crystal; method; remark; log₁₀(k1/s⁻¹), forward step, per site with θ = 1 for each adsorbed reactant, T = 200 °C; log₁₀(k1/s⁻¹), forward step, per site with θ = 1 for each adsorbed reactant, T = 300 °C; log₁₀(k1/s⁻¹), forward step, per site with θ = 1 for each adsorbed reactant, T = 400 °C; log10 of the reverse rate coefficient in s⁻¹ per surface site at 300 °C, for unit coverages of the reacting species
the reaction N(CH3)2* + CH3OH* → HN(CH3)2* + CH3O* on Mo(110); harmonic transition-state theory on rev-vdW-DF2; this method missed its lab check on barriers; 7.6; 8.4; 9.0; 2.4